{"compound": "NaCrSe2", "space_group": "R-3m, No. 166", "system": "Cd substitutional on Na (Cd_Na), 1 in every 7 substituted", "method": "SevenNet-0 (machine-learned potential)", "ΔE_sub [eV]": 1.44}
{"compound": "W2MoN3", "space_group": "P3m1, No. 156", "system": "Sb substitutional on Mo (Sb_Mo) (site 2 of 2), 1 in every 8 substituted", "method": "r2SCAN meta-GGA", "remark": "doubtful", "ΔE_sub [eV]": 2.56}
{"compound": "AlGaAs2", "space_group": "Cm, No. 8", "system": "Ge substitutional on Ga (Ge_Ga) (site 3 of 3), 1 in every 9 substituted", "method": "revPBE+D3(BJ)", "remark": "doubtful: it includes the strain energy of another functional's geometry", "ΔE_sub [eV]": 1.29}
{"compound": "HgTe", "space_group": "F-43m, No. 216", "system": "Cu substitutional on Hg (Cu_Hg), 1 in every 16 substituted", "method": "r2SCAN meta-GGA", "ΔE_sub [eV]": 0.36}